Simulation summary

6H-Ba₄Ta₂O₉ (P6₃/m), Sn-on-Ta substitution (Sn_Ta), 1 out of 4 | optB86b-vdW | M_tot per cell 1.001 μB | maximum local spin moment 0.154 μB
C40 chromium disilicide, Sc-on-Cr substitution (Sc_Cr), 1 out of 9 | r2SCAN | M_tot per cell 1.031 μB | maximum local spin moment 0.284 μB
Mo4S5Te3 (Pm), Sb substituting for Te (site 1 of 3), 1 in 6 | BEEF-vdW (remark: doubtful: the moment doesn't fit the electron count, so bands are partly filled on this k-mesh) | M_tot per cell 0.876 μB | maximum local spin moment 0.219 μB
β-selenious anhydride, As-on-Se substitution (As_Se) (site 1 of 2), 1 out of 8 | rVV10 (remark: doubtful: the moment doesn't fit the electron count, so bands are partly filled on this k-mesh) | M_tot per cell 0.875 μB | maximum local spin moment 0.162 μB
elpasolite Rb₂NaErF₆, Cd-on-Na substitution (Cd_Na), 1 out of 4 | mTASK (remark: doubtful: the run may have ended in a false, metastable or unconverged electronic or spin state) | M_tot per cell 11 μB | maximum local spin moment 2.639 μB
ordered SiS₀.₅Se₁.₅ (Cm), I-on-Se substitution (I_Se) (site 1 of 3), 1 out of 24 | vdW-DF-cx | M_tot per cell 0.999 μB | maximum local spin moment 0.123 μB
SrCaPI (R3m), Y-on-Ca substitution (Y_Ca), 1 out of 7 | HSE06 (remark: doubtful) | M_tot per cell 0.250 μB | maximum local spin moment 0.038 μB
Cu₂As₂ClF₉ (P1), widely separated impurity pair | rVV10 (remark: not the ground state) | M_tot per cell 4 μB | maximum local spin moment 0.725 μB | defect–defect interaction energy (negative if attractive) -0.098 eV
Li8PtO6 (R-3), N substituting for O, 16.7% N | r2SCAN+rVV10 | M_tot per cell 1 μB | maximum local spin moment 0.608 μB
CoPtNi₂ (I-4m2), neutral interstitial N (Nᵢ), periodic cell with 32 atoms | PBEsol (remark: doubtful) | M_tot per cell 24.41 μB
Mo3S3Se2Te (P3m1), neutral Mo vacancy (next to 6 S), 36-atom cell | BEEF-vdW (remark: doubtful: the moment doesn't fit the electron count, so bands are partly filled on this k-mesh) | M_tot per cell 1.701 μB | maximum local spin moment 0.295 μB
β-cristobalite SiO2 (I-42d), Br substituting for O, 1 in 16 | WC | M_tot per cell 1 μB | maximum local spin moment 0.311 μB